Computed values

Q: What does r2SCAN meta-GGA give for In<sub>2</sub>Li<sub>2</sub>S<sub>6</sub>Si (space group Cc, monoclinic)?
A: The RMS displacement per Cartesian direction of Li atoms at 0 K is 10.3 pm, the RMS displacement per Cartesian direction of Li atoms at 300 K is 17.0 pm, the RMS displacement per Cartesian direction of Si atoms at 0 K is 4.9 pm, the RMS displacement per Cartesian direction of Si atoms at 300 K is 9.7 pm, the RMS displacement per Cartesian direction of S atoms at 0 K is 5.7 pm and the RMS displacement per Cartesian direction of S atoms at 300 K is 11.9 pm.

Task: estimate the r²SCAN+rVV10 result for BiCuO<sub>2</sub> (space group P2<sub>1</sub>/m, monoclinic).
Answer: vib. free energy (50 K) 49 meV/atom, vib. free energy (100 K) 46 meV/atom, vib. free energy (200 K) 30 meV/atom, vib. free energy (298 K) 6 meV/atom, vib. free energy (600 K) -109 meV/atom and vib. free energy (1000 K) -318 meV/atom

Task: estimate the r2SCAN meta-GGA result for CuGe<sub>4</sub>Ho<sub>2</sub>O<sub>12</sub> (space group P-1, triclinic) (temperature: 600 K).
Answer: ω at 50% κ<sub>ph</sub> accumulation 53 cm^-1 and ω at 90% κ<sub>ph</sub> accumulation 235 cm^-1

Q: What does r²SCAN and PBEsol+U give for Ca<sub>2</sub>CuFeO<sub>3</sub>S (space group P4/nmm, tetragonal)?
A: The ω<sub>LO</sub>,max is 731 cm^-1.